{"compound": "CdAgCsO2", "space_group": "C2/m, monoclinic", "method": "DFT (r2SCAN)", "E_f [eV/atom]": -0.8}
{"compound": "In3GaAs4", "space_group": "P-4m2", "method": "DFT (PBEsol)", "lowest zone-center optical phonon frequency (negative if imaginary) [1/cm]": 45.14}
{"compound": "TiVGe", "space_group": "I4/mmm", "method": "OFR2", "average DOS within approximately ±0.2 eV of the Fermi level [states/eV per atom]": 0.555}
{"compound": "NaBaBi", "space_group": "F-43m", "method": "vdW-DF-C09", "lowest zone-center optical phonon frequency (negative if imaginary) [1/cm]": 101.7}
{"compound": "Ti4NbCo", "space_group": "P4/mmm", "method": "DFT (PBEsol)", "average DOS within approximately ±0.2 eV of the Fermi level [states/eV per atom]": 1.136, "spin polarisation in the vicinity of the Fermi level [%]": -0.30, "shear modulus (VRH average) [GPa]": 37.64, "Young's modulus E in the Hill approximation [GPa]": 103.9, "elastic constant C11 [GPa]": 223.7, "elastic constant C12 [GPa]": 99.56}
{"compound": "RhRbTe2", "space_group": "R-3m, rhombohedral", "system": "fixed KRhTe2 cell", "method": "hybrid DFT (HSE06)", "⟨d_NN⟩ [Å]": 2.885, "average distance from the Rb site to its 6 nearest neighbors [Å]": 3.520}
{"compound": "In4Sr", "space_group": "I4/mmm, tetragonal", "system": "fixed KIn4 cell", "method": "BEEF-vdW", "average DOS within approximately ±0.2 eV of the Fermi level [states/eV per atom]": 0.366}
{"compound": "CdCuAgSiS4", "space_group": "I-4, tetragonal", "method": "PET-MAD-S 1.6+D3(BJ) (machine-learned potential)", "average volume per atom [Å³ per atom]": 20}
{"compound": "SnKH", "space_group": "Ama2, orthorhombic", "system": "-3% (001) biaxial strain", "method": "DFT-LDA", "remark": "doubtful: it relaxed to a cell whose proportions differ from the given one's by over 8%", "average volume per atom [Å³ per atom]": 24}
{"compound": "HBr phase III", "space_group": "Cmc21, orthorhombic", "method": "rVV10", "remark": "without LO-TO splitting", "highest optical phonon frequency at Γ [1/cm]": 2185}
{"compound": "Cd2GeSiAs4", "space_group": "I-4, tetragonal", "system": "under 1.5 GPa", "method": "LDA+SOC", "remark": "doubtful: the gap is so narrow that the bands may be crossed or inverted", "theoretical bandgap energy [eV]": 0.0}
{"compound": "ScTiAuGa", "space_group": "P4mm", "method": "LAK", "average volume per atom [Å³ per atom]": 18}
{"compound": "PdAuCuZn", "space_group": "Pmmm", "method": "DFT (PBEsol)", "Poisson's ratio (Voigt–Reuss–Hill average)": 0.340, "longitudinal sound velocity v_l (polycrystalline) [km s⁻¹]": 4.426, "isotropic aggregate V_S [km s⁻¹]": 2.178, "Debye temperature from elastic wave velocities [K]": 302.2}
{"compound": "ScSrAs", "space_group": "P4/nmm, tetragonal", "method": "DFT (PBEsol)", "elastic constant C33 [GPa]": 17.74, "elastic constant C44 [GPa]": 18.87, "free-carrier plasma energy averaged over all directions [eV]": 1.964, "intraband plasma energy for polarisation parallel to the basal plane [eV]": 1.593, "ω_p ∥ c [eV]": 2.548, "mean ρ_0 × λ over crystal directions [10⁻¹⁶ Ω m²]": 36.64}
{"compound": "Lu3YSb2Te2", "space_group": "Cm, monoclinic", "method": "DFT (r2SCAN)", "remark": "without LO-TO splitting", "highest optical phonon frequency at Γ [1/cm]": 171}
{"compound": "AlNiCoNb", "space_group": "F-43m, cubic", "system": "+1% [111] uniaxial strain", "method": "PBEsol+DMFT", "largest screened d-shell local moment in the paramagnetic phase [μB]": 0.478, "largest equal-time local magnetic moment of any d shell [μB]": 1.722, "quasiparticle mass renormalisation": 1.564}
{"compound": "Mo2NbTa3C6", "space_group": "P3m1, trigonal", "method": "HISS", "theoretical bandgap energy [eV]": 0.0}
{"compound": "Ni6Ge2Si", "space_group": "P-6, hexagonal", "method": "SOGGA", "average volume per atom [Å³ per atom]": 11}
{"compound": "ScZrN", "space_group": "P-6m2", "system": "+0.75% biaxial strain in the (11-20) plane", "method": "PET-MAD-S 1.6 (machine-learned potential)", "average volume per atom [Å³ per atom]": 16}
{"compound": "Zn2SeTe", "space_group": "I-42d, tetragonal", "method": "DFT (r2SCAN)", "harmonic average of the effective mass of holes over crystal directions [m_e]": 0.298}
{"compound": "MgPt2Sc3", "space_group": "P4/mmm, tetragonal", "method": "r2SCAN+SOC", "E_f [eV/atom]": -0.9}
{"compound": "MgCd4Te5", "space_group": "I-4", "method": "DFT (r2SCAN)", "average volume per atom [Å³ per atom]": 35}
{"compound": "SnPtLa", "space_group": "P-6m2, hexagonal", "method": "hybrid DFT (HSE06)", "average DOS within approximately ±0.2 eV of the Fermi level [states/eV per atom]": 0.326, "average v_F [10⁵ m/s]": 6.189}
{"compound": "ZnRb2GeTe4", "space_group": "I-42m, tetragonal", "method": "hybrid DFT (HSE06)", "remark": "without LO-TO splitting", "highest optical phonon frequency at Γ [1/cm]": 240}